First-principles data

KSi (P3m1, No. 156) | PET-MAD-S 1.6 (machine-learned potential) (remark: doubtful: it includes the strain energy of another functional's geometry) | formation enthalpy 0.02 eV atom⁻¹
Cu3Pt2 (R-3m, No. 166), +2.4% equibiaxial strain in (0001), other strain components zero | DFT-HSE06 | electronic DOS in a window of about ±0.2 eV centered on the Fermi energy 0.298 states/eV per atom | E(ε) − E(0) 21.34 meV per atom | ⟨σ∥⟩ (tension positive) 9.741 GPa
Ba2CsO6At (R-3, No. 148) | HISS | cell volume per atom 19.5 Å³ per atom
Mn2FeSi (P4/mmm), on the lattice of Mn2FeZn | DFT-PBEsol | magnetic moment per atom 1.16 Bohr magnetons per atom
TlRb3Cl4 (I4/mmm, No. 139), (100) in-plane biaxial strain of +3% | rev-vdW-DF2 | E(ε) − E(0) 8.448 meV per atom | ⟨σ∥⟩ (tension positive) 1.164 GPa
CuZrHf2 (P4/mmm, No. 123) | DFT-PBEsol (remark: without LO-TO splitting) | highest-frequency Γ mode without LO–TO splitting 183 cm^-1
Cs2SeI4 (I4/mmm, No. 139), (001) in-plane biaxial strain of +3% | DFT-r2SCAN (remark: without LO-TO splitting) | highest-frequency Γ mode without LO–TO splitting 136 cm^-1
Zn2HgCdTe3Se (Cm, No. 8) | DFT-r2SCAN | calculated bandgap 0.52 eV
CuPdSb2 (P-3m1, No. 164) | DFT (LDA) (remark: doubtful) | Fermi-surface average of vF 7.141 10⁵ m/s
WBi6O12 (R-3, No. 148), shear strain of +1.5% between the [1-100] and [11-20] directions | r2SCAN+D3(BJ) | calculated lowest direct band-gap energy E_dir 2.952 eV
CdCa2I6 (P-31m, No. 162) | DFT (LDA) | cell volume per atom 35.9 Å³ per atom
InKSe (Cmcm, No. 63), constrained to the KAuSe lattice | OFR2 | electronic DOS in a window of about ±0.2 eV centered on the Fermi energy 0.395 states/eV per atom
Rh6Li3SiGe2 (Immm, No. 71) | r2SCAN+rVV10 | electronic DOS in a window of about ±0.4 eV centered on the Fermi energy 0.245 states/eV per atom | ΔE_mix vs. Fm-3m LiRh2Ge and Fm-3m LiRh2Si 1.857 meV per atom
AgCuSrGeSSe3 (P1, No. 1) | DFT-HSE06 | calculated bandgap 1.34 eV
Al2In3P3As2 (R3m, No. 160) | PET-OMat-S+D3(BJ) (machine-learned potential) | c44 29.20 GPa | Poisson's ratio from the Hill-averaged bulk and shear moduli 0.288 | HV (empirical estimate) 5.045 GPa | longitudinal wave velocity of the polycrystalline aggregate 5.068 km s⁻¹ | isotropic aggregate VS 2.767 km s⁻¹ | Debye temperature ΘD from the average sound velocity 316.8 K
VCrPt4 (Pmmm), +3% uniaxial strain along [010], other dimensions held | DFT-r2SCAN (remark: doubtful) | mean nearest-neighbour distance 2.730 Å | shortest Pt nearest-neighbour distance 2.695 Å | maximum distance from Pt to its first-shell neighbors 2.849 Å
TiTa2V3C6 (P4mm, No. 99) | DFT-r2SCAN | electronic DOS in a window of about ±0.4 eV centered on the Fermi energy 0.464 states/eV per atom
NiWO4 (P2/c), +1% biaxial strain in the (001) plane | DFT-HSE06 (remark: not the ground state) | lowest zone-center optical phonon frequency (negative if imaginary) 93.02 cm^-1
Al4RhTi (Cmmm, No. 65) | DFT-HSE06 | calculated bandgap 0.00 eV
MgZnSe2 (P-4m2), at 4 GPa | DFT-HSE06 | calculated lowest direct band-gap energy E_dir 3.156 eV
Y2TeSe3 (P-4m2, No. 115) | DFT-PBEsol | cell volume per atom 23.6 Å³ per atom
Mg3HfTi2N6 (C2/m) | PET-OMat-S (machine-learned potential) | cell volume per atom 10.5 Å³ per atom
r-BN (R3m, No. 160), +1% axial strain in the [11-20] direction | r2SCAN+rVV10 | lattice parameter a 2.504 Å | unit-cell parameter c 9.682 Å | density 2.337 g/cm³ | mean nearest-neighbour distance 1.445 Å | shortest N nearest-neighbour distance 1.445 Å | maximum distance from N to its first-shell neighbors 1.453 Å [measured: unstrained BN (r-BN, R3m): a = 2.504, c = 10.01 Å, density = 2.29 g/cm³]
GaAl4P4Bi (R3m, No. 160) | PET-OMat-S (machine-learned potential) | formation enthalpy -0.37 eV atom⁻¹